First-principles data

Task: estimate the vdW-DF-cx result for In3Al2As4Sb (space group Imm2).
Answer: calculated smallest direct gap 0.157 eV

Task: estimate the r2SCAN+D3(BJ) result for a sheet of ZrTeS4.
Answer: electron affinity 4.75 eV

Q: What does DFT-LDA give for Hg replacing Al in Al2BiSbO8 (space group Cmmm) (substitution level 1/4) (remark: doubtful)?
A: The total spin moment per cell is 0.000 Bohr magnetons and the highest spin magnetic moment among all atomic sites is 0.000 Bohr magnetons.

Task: estimate the r2SCAN meta-GGA result for a slab model of the (100) surface of Ru4Ir4Co (around 8 Å in thickness, indices relative to the ordered structure's axes).
Answer: DOS near EF (about ±0.2 eV) 1.145 states/eV per atom, spin polarization near EF -10.54 % and highest spin magnetic moment among all atomic sites 1.785 Bohr magnetons

Task: estimate the HSE06 hybrid DFT result for AgCu7 (space group P2/m).
Answer: DOS near EF (about ±0.4 eV) 0.224 states/eV per atom

Task: estimate the HSE06 hybrid DFT result for L12 Fe3Pt.
Answer: net spin moment 2.42 μB/atom
When it is measured, the saturation moment per atom is 2.24 μB (Cu3Au type, 0 K, ordered state).

Task: estimate the GW (G₀W₀@r2SCAN) result for MgCdZn6S8 (space group P-42m).
Answer: calculated largest energy gap near the Fermi level 3.509 eV and calculated HOMO-LUMO energy gap ΔEHL 3.509 eV

Task: estimate the DFT (PBEsol) result for LaNb2Al4(100) (space group I4/mmm) (10.5 Å slab).
Answer: surface formation energy 1.69 J m⁻²

Task: estimate the TPSSh result for Hf replacing Sn in rock salt tin selenide (3.7% Hf substitution).
Answer: highest spin magnetic moment among all atomic sites 0.000 Bohr magnetons

Q: What does DFT (PBEsol) give for Pt2NiCu9 (space group P-3m1)?
A: The DOS near EF (about ±0.4 eV) is 0.600 states/eV per atom.

Task: estimate the MACE-MPA-0 (machine-learned potential) result for the (10-10) surface of KCoCl3 (space group P63/mmc) (11.8 Å film).
Answer: surface formation energy 0.11 J m⁻²

Q: What does rev-vdW-DF2 give for In2Al2SSe3 (space group Pm)?
A: The compression modulus is 27 GPa.